When the recoil ejection of H from the surface of Si0.5Ge0.5(100)-(2×1), with one H on each dimer atom, then modified (added HCl: 4.9 per nm²) (kick along the outward normal to the H atom, which has 1 H-Ge bond to the surface and lies 1.98 Å below the highest atom, 1.22 nm² cell at 0 K) is calculated with PBEsol on r2SCAN geometries (remark: not checked against measurements), the E_removal (neutral H to infinite separation, unrelaxed) is 3.25 eV.
When the reaction In-O + NH3 → In-NH2 + H-O of one molecule with one In-O bond in InGaZnO4 in non-crystalline form (one typical site: 2.19 Å bond, attacked In with 6 O neighbors, leaving O with 4 In neighbors, angles to the bond 108°, 112° and 139°) is calculated with r2SCAN on r2SCAN+rVV10 geometries (remark: barely checked against measurements; a learned potential made the glass; probably about 0.2 eV too low, to judge by coupled cluster on molecules; the search is unsure in glasses with a metal; the attacked bond doesn't fully break), the energy of the transition state with respect to the separated reactants (free molecule and glass) is 2.55 eV and the activation energy relative to the molecule's lowest-energy state next to the bond is 1.11 eV.
We ran TASK on r2SCAN+rVV10 geometries on γ-InSe (R3m) with P on 3.12% of the Se sites (5.3×10²⁰ cm⁻³) (bulk layered crystal, periodic array of neutral dopants, site beside 3 In (in its layer's lower half, along z), at the undoped r2SCAN+rVV10 lattice, site symmetry 3m, no spin-orbit coupling) (remark: the same calculation in HSE06 missed its lab check; another form is close in energy, and other methods may prefer it) and found that its Moss–Burstein shift from rigid-band doping of the pure host to the same hole concentration is 0.607 eV, its rigid-band m*_opt of the dopant-free host at matched hole concentration is 0.579 m₀ and its ħω_p (unscreened, undoped host in the RBA, equal hole density) is 1.12 eV.
When the transition state of the gas-phase ligand exchange NiCl2 + SiH3N(CH3)2 → Ni(N(CH3)2)Cl + SiH3Cl (via the spin-triplet route) is calculated with ωB97X-D3(BJ), the forming Si–Cl bond length is 2.15 Å and the Mayer's bond order for the nascent silicon-chlorine bond is 0.86.
When the reaction 3 MoO2Br2(g) + (CH3)3CNH2(g) → MoN(s) + 2 MoOBr3(g) + 4 CO(g) + 11/2 H2(g) is calculated with RPBE//rev-vdW-DF2 (remark: this method missed its lab check, putting depositions too far uphill), the electronic reaction energy ΔE_r is 8.71 eV, the free energy change of the reaction at 200 °C, 1 bar of each gas is 2.40 eV, the free energy change of the reaction at 300 °C, 1 bar of each gas is 1.36 eV and the free energy change of the reaction at 400 °C, 1 bar of each gas is 0.32 eV.
We ran PBEsol on HSE06 geometries on Hg on Sn's site in rutile SnO2 [P42/mnm] (charge +1, spin 1/2, about C2h symmetry, nucleus: Sn with 6 O at 2.03 to 2.09 Å, 2.03 Å from the atom with the most spin, mean of 2 alike) and found that its net unpaired spin inside the atomic Voronoi polyhedron is 0.000 electrons.
When the 24 Ga atoms in amorphous Ga-Zn-O with Ga:Zn = 1:2 (defect-free quenched configuration #7) is calculated with DFT-r2SCAN (remark: such values missed their lab check; a learned potential made the glass), the mean absolute ⁷¹Ga quadrupolar coupling constant C_Q over all sites is 14.5 MHz and the mean absolute ⁷¹Ga quadrupolar coupling constant C_Q over the 23 sites coordinated by 4 O atoms is 14.1 MHz.
When C on O's site in hexagonal La2O3 [P-3m1] (net spin 1 μB at charge +3 and 2 μB at charge +2, in a metastable form at charge +2) is calculated with DD-r2SCAN (remark: one charge is never the lowest (negative U); the host also self-traps holes; such values missed their lab check), the emission linewidth at 0 K for hole capture by the +2 charge state is 0.44 eV.
When oxygen vacancy in amorphous In–Zn–O (In:Zn = 1:2) (mean value over the sites) is calculated with HSE06 (relaxed in HSE06) (remark: a learned potential made the glass; not checked against measurements; the RPA puts such levels lower in energy; leaves out sites that trap nothing, so probably too deep for the whole film; some of its traps are shallow in r2SCAN, and may ionise in a larger cell), the (0/2+) transition level below the conduction band is -0.28 eV.
When the reaction Mo(N(CH3)2)4* → Mo(N(CH3)2)3* + N(CH3)2* on Si-terminated tetragonal MoSi2(112) precovered with 3.6 N(CH3)2 per nm² (supercell area of 1.65 nm²) is calculated with optB88-vdW//rev-vdW-DF2 (remark: the same calculation in rev-vdW-DF2 missed its lab check on clean surfaces' barriers), the activation energy (E_a) relative to the adsorbed reactant state is 1.50 eV and the transition-state energy referenced to the vapor-phase reactant is 0.53 eV.
When Sc/P co-substituted anatase TiO2 with 1 Sc and 1 P on the Ti sublattice per 16 f.u. (lowest-energy config. found, stress σ = 0, s.g. P1, ideal anatase axes a ≤ b) is calculated with DFT-PBEsol (remark: not checked against measurements; the cell is polar, so this may be a frozen ferroelectric's response; includes local shifts around the defects), the ionic dipole moment per unit volume from formal charges is 8.4 μC/cm2.
When the reaction Si-O + HBr → Si-Br + H-O of one molecule with one Si-O bond in HfSiO4 in non-crystalline form (breaking one 1.6 Å bond picked so that both TS and product lie low in energy, where the target Si has 4 bonds to O and the outgoing O has 2 to Si meeting at 130°) is calculated with PBE0-D3(BJ) on r2SCAN+rVV10 geometries (remark: a learned potential made the glass; the highest of 2 saddles; the attacked bond doesn't fully break; a higher saddle may lie on the way), the calculated Γ-point band gap of the cell at the transition state is 6.59 eV.